First-principles data

When the reaction Si-Si + HF → Si-F + H-Si of one molecule with one Si-Si bond in a-SiOₓ (x = 1.5, Si44O66 model) (average of 3 typical bonds) is calculated with r2SCAN on r2SCAN+rVV10 geometries (remark: barely checked against measurements; the glass is a bond-switching model; probably about 0.2 eV too low, to judge by coupled cluster on molecules; at some sites a higher saddle may lie on the way), the transition-state energy (relative to the free gas and the empty glass) is 1.35 eV and the activation barrier (from the molecule's lowest state beside the bond) is 1.28 eV.

When V_CuV_Al in orthorhombic Cu3Al (Pmmn) (in the setting with a < b) is calculated with PBEsol + transition-state theory with r2SCAN vibrations (remark: the same calculation in r2SCAN missed its lab check on diffusion in compounds; its lowest form is 2 × Cu vacancy plus Cu on Al's site; a lower path may exist), the log10 of the defect's own diffusion coefficient in cm²/s at 300 °C (along a) is -11.6.

When the reaction O-SiH2I* + NH3 → O-SiH2(NH2)* + HI (co-reactant's ligand exchange; following O-H* + SiH2I2 → O-SiH2I* + HI; the grafted Si is bonded to one O of the surface) on alpha-cristobalite SiO2 (101) surface, single silanol coverage 4.9 /nm² (surface cell area 1.63 nm²) is calculated with r2SCAN+rVV10, the zero-point correction to the adsorption energy before reaction is 0.09 eV and the zero-point correction to the reaction energy (from the separated reactants to the separated products) is -0.06 eV.

When Ru on Sc's site at the antiphase boundary on (111) in Al3Sc (Pm-3m) (with a shift of 1/2[1-10]) is calculated with r2SCAN (VASP) (remark: not checked against measurements; the reference site may not be converged; a lower structure may be missing), the segregation energy (on the site nearest the fault plane, negative if bound) is -1.000 eV and the change in the fault energy per 1% of sites (of the Sc sites, estimated for a dilute random solution) is -11.8 mJ/m².

We ran r²SCAN on a Zn atom (with a share of the trapped electrons; neighbours O at 1.99, 2.00 and 2.01 Å; nearest metal Ga at 2.54 Å; 1.72 Å from the defect) at an O vacancy (charge 0; the missing O was bonded to 1 In, 1 Ga and 1 Zn; nearest metals Ga at 1.5 Å, Zn at 1.7 Å, In at 2.4 Å, Zn at 3.2 Å and In at 3.7 Å) in amorphous In-Ga-Zn-O (In:Ga:Zn = 5:1:6) (remark: such values missed their lab check; a learned potential made the glass) and found that its quadrupole coupling C_Q of ⁶⁷Zn is 8.5 MHz and its field-gradient asymmetry η is 0.51.

When Mo3Si-on-Mo3Si(110) thermal ALD (Si-terminated starting surface, MoOCl4 pulse, then SiH4 pulse, then H2 pulse) (doses: 10 Pa for 2 s then 100 Pa for 10 s then 100 Pa for 10 s, with 5 s purges) is calculated with a mean-field microkinetic model on optB88-vdW//rev-vdW-DF2 (worse than guessing on published processes) (remark: this model missed its lab check; some by-products' volatility is assumed; saturation is unsure, as dense layers rebuild the surface; no growth of Mo3Si, with solid SiO2 favoured; that may be false, as this functional puts deposition too far uphill; the amount may depend on the film's assumed reach; a gap in growth may be false, as a full layer can jam in the model), the net Mo growth per cycle (100 °C) is 0.00 atoms/nm², the net Si growth per cycle (100 °C) is 0.00 atoms/nm², the net Mo growth per cycle (200 °C) is 0.00 atoms/nm² and the net Si growth per cycle (200 °C) is 0.00 atoms/nm².

When F-doped rutile TiO2 with 4 F replacing O and 1 Ti vacancy per 16 formula units (most stable configuration found, fully relaxed cell, P1 symmetry, parent rutile axes a ≤ b, monodomain response at 0 K and fixed strain) is calculated with LDA (remark: the same calculation in r2SCAN+rVV10 missed its lab check; the cell is polar, so this may be a frozen ferroelectric's response; undoped rutile TiO2 comes out much too soft), the mean static permittivity is 137, the static permittivity along a is 113, the static permittivity along b is 116 and the static permittivity along c is 183.

When Pd2B (Pnnm) is calculated with RPBE//rev-vdW-DF2 (remark: not checked against measurements; counts from a falsely ferromagnetic state of an element), the formation energy is -0.28 eV/atom.

When substitutional Cl on the O site in amorphous In-Zn-O (In:Zn = 1:2) (at an O site with original Zn–O bonds of 1.96 and 2.03 Å and In–O bonds of 2.06 and 2.46 Å, EF at the CBM, referenced to ½Cl2 and ½O2) is calculated with HSE06 (relaxed in HSE06) (remark: a learned potential made the glass; not checked against measurements; one site in one model; the ion has left its site, so it's more like an interstitial near a neutral vacancy), the formation energy (charge -1) is 1.98 eV.

We ran PBEsol + Boltzmann transport on P21/m AuAl(010) with 15.0 O atoms per nm², deposited at random and annealed (mean of 2 samples, 160 Å² surface cell, cell with β = 92°) (remark: the same calculation in r2SCAN missed its lab check on pure metals; a wider cell would probably scatter more) and found that its diffuseness 1 - p of electron scattering (share of drift momentum lost, 0 if specular) is 0.688, its added resistivity times thickness per surface of a thick film (averaged over current directions) is 13.81 μΩ cm nm, its added resistivity times thickness per surface of a thick film (current along [100]) is 18.06 μΩ cm nm and its added resistivity times thickness per surface of a thick film (current perpendicular to [100]) is 9.55 μΩ cm nm.

We ran B2GP-PLYP-D3(BJ)//ωB97X-D3(BJ) on the gas-phase dissociative ionization e⁻ + InH2Cl → InH2 + Cl⁺ + 2 e⁻ (remark: not checked against measurements) and found that its thermochemical threshold energy at 0 K is 17.06 eV.

We ran RPBE + a wind-force scattering model on the vacancy-mediated Si self-diffusion jump in orthorhombic ZrSi2 (Cmcm) (diffusion step of 3.48 Å between Si sites, from 4c (closest atom Si, 2.39 Å away) to 4c (closest atom Si, 2.60 Å away), displacement -0.5, 0.2, 0 in lattice coordinates) (remark: the same calculation in r2SCAN missed its lab check; the scattering model may not suit this case; the calculated sign isn't robust; its sign is often wrong in transition metals) and found that its electron-wind coefficient K, the wind's effective charge times the resistivity (negative if pushed along the electron flow) (current along the jump) is -18 μΩ cm.

When an isolated neutral N–Tc atom pair (head-on impact, CM-frame energies, lowest electronic state obtained) is calculated with scalar-relativistic ωB97M-V (remark: not checked against measurements), the distance of closest approach (at 1000 eV) is 0.421 Å and the distance of closest approach (at 3000 eV) is 0.2737 Å.

We ran TASK on a near-interface Ge dangling bond with two Si and one Ge back-bonds at SiO2 on strain-relaxed Si0.5Ge0.5(001) (located in Si0.5Ge0.5, interface 2 at a distance of 0.5 Å) (remark: one site in one model; one charge is only metastable; the same calculation in HSE06 failed its lab check on Si and SiC) and found that its transition level above valence band of Si0.5Ge0.5 (+1/0) is -0.88 eV and its transition level above valence band of Si0.5Ge0.5 (0/-1) is -0.04 eV.

When regular network Al-O bond near the interface of a-InGaZnO4 with an a-Al2O3 overlayer (0.3 Å into the amorphous InGaZnO4 from interface 1, total charge 0, reaction: among the atoms of Al-O + H2, a step that breaks In-O, Zn-O, Zn-O and H-H and forms Zn-O, Zn-H, Zn-O and O-H) is calculated with RPBE (remark: one path at one site in one model; not checked against measurements), the energy of the initial state relative to the neutral site alone and H2 in the gas is 0.84 eV and the energy of the final state relative to the neutral site alone and H2 in the gas is 1.67 eV.

When orthorhombic Pca2₁ HfO2 ((111) film, +2% biaxial strain, single domain, axis 1 = long axis, axis 3 ∥ P (fluorite reference)) is calculated with LDA (remark: not checked against measurements), the elastic constant C11 is 370 GPa, the elastic constant C22 is 403 GPa, the elastic constant C33 is 395 GPa, the elastic constant C23 is 127 GPa, the elastic constant C13 is 108 GPa and the elastic constant C12 is 138 GPa.